DFT results

| Formula | Space group | System | Method | Calculated bandgap [eV] |
|---|---|---|---|---|
| BiMoO4 | P-1 | no spin | r²SCAN | 0.00 |